With AK13, we obtain for Mg5BeNiO8 [Immm] a direction-averaged optical dielectric constant of 3.529 and a static refractive index n(0) averaged over directions of 1.879.
With DFT (r2SCAN), we obtain for Bi$_{\mathrm{Na}}$ (next to 8 Na) in cubic Na-Li compound Na$_5$Li$_3$ [#229] (site fraction 1/20) (remark: doubtful) a substitution energy of -1.46 eV.
Calculations on a (100) thin film of Pd-Au-Bi compound Pd$_2$Au$_2$Bi (about 14 Å thick, orientation given in the ordered crystal's axes, with platinum in place of the outermost gold) with WC (remark: doubtful: the cells may differ in a second way, such as a distortion that only some of them made, so their differences needn't come from the stated change) yield a WF of 4.48 eV.
Calculations on As$_{\mathrm{Al}}$ in purple plague (AuAl$_2$) [#225] (site fraction 1/16) with DFT (r2SCAN) yield a mean density of states in a window of roughly ±0.4 eV centred on E$_F$ of 0.267 states/eV per atom.
With hybrid DFT (HSE06), we obtain for tetragonal Fe-Al compound Fe$_2$Al [#139] a mean density of states in a window of roughly ±0.2 eV centred on E$_F$ of 0.241 states/eV per atom, a spin polarisation in the vicinity of the Fermi level of -8.10 % and a maximum local spin moment of 2.917 μB.
With DFT (PBEsol), we obtain for rhombohedral strontium chromium fluoride (SrCrF$_6$) [#166] a net spin moment of 0.25 μ_B/atom.
Calculations on V$_{\mathrm{In}}^{0}$ in tetragonal Sc-Zn-In compound ScZnIn$_2$ [#123] (supercell size: 32 atoms) with DFT (r2SCAN) yield a mean density of states in a window of roughly ±0.4 eV centred on E$_F$ of 0.434 states/eV per atom.
With DFT (PBEsol), we obtain for the (10$\bar{1}$0) face of trigonal manganese aluminum oxide (Mn$_2$AlO$_6$) [#162] (slab thickness = 16.3 Å) a mean density of states in a window of roughly ±0.2 eV centred on E$_F$ of 0.401 states/eV per atom, a spin polarisation in the vicinity of the Fermi level of 98.31 % and a maximum local spin moment of 2.268 μB.
With DFT (r2SCAN), we obtain for As$_{\mathrm{Se}}$ in orthorhombic Sr$_2$Fe$_3$O$_3$Se$_2$ [#55] (site fraction 1/8) a substitution energy of 1.13 eV.
Calculations on a two-dimensional structure of orthorhombic InSbTe$_3$ [#62] (2 monolayers) with r2SCAN+rVV10+SOC yield an E$_{vac}$ − E$_{CBM}$ of 4.45 eV.
With TM, we obtain for monoclinic La$_8$SbPTe$_6$ [#12] a mean density of states in a window of roughly ±0.4 eV centred on E$_F$ of 0.538 states/eV per atom.
With PBEsol+DMFT, we obtain for Fe substituting for Mn (site 1 of 2) in ZnMnSiO5 [P-1] (1 in 4) (remark: not the ground state) a highest long-lived on-site d-electron moment in the paramagnetic (PM) phase of 3.802 μB and a maximum short-time (τ = 0) d-shell moment of 3.915 μB.
Calculations on trigonal K$_3$NaP$_2$O$_6$F$_2$ [#164] with DFT-LDA yield a theoretical widest DOS gap near the Fermi level E$_F$ of 4.472 eV and a theoretical HOMO-LUMO energy gap ΔE$_{HL}$ of 4.472 eV.
Calculations on the (010) face of monoclinic Mg-Ag-Ga compound MgAg$_5$Ga$_6$ [#12] (slab thickness = 13.2 Å) with HISS yield a WF of 4.38 eV.
Calculations on the (100) face of orthorhombic zirconium cobalt germanide (Zr$_3$CoGe$_2$) [#62] (slab thickness = 10.6 Å) with HSEsol yield a mean density of states in a window of roughly ±0.2 eV centred on E$_F$ of 0.477 states/eV per atom.
Calculations on monoclinic vanadium gallium oxide (V$_3$GaO$_8$) [#8] with DFT (r2SCAN) yield an enthalpy of formation of -2.46 eV per atom.